| formula | case | theory | remark | nuclear quadrupole coupling constant C_Q of ¹⁷O [MHz] |
|---|---|---|---|---|
| amorphous InGaZnO_x (In/Ga/Zn molar ratio 1/4/1) | O atom (bonded to 2 Ga and 2 Zn at 1.86 to 2.14 Å), defect-free, quenched sample 6 | LAK on r2SCAN geometries | such values missed their lab check; a learned potential made the glass | 3.07 |
| amorphous InGaZnO_x (In/Ga/Zn molar ratio 2/3/1) | O atom (bonded to 2 In and 2 Zn; 3.97 Å from the defect) at an O vacancy (charge 0; the missing O was bonded to 2 In, 1 Ga and 1 Zn; nearest metals In at 1.9 Å, Ga at 2.2 Å, Zn at 2.4 Å, In at 2.8 Å and Ga at 3.5 Å) | HSE06 on r2SCAN geometries | such values missed their lab check; a learned potential made the glass | 2.23 |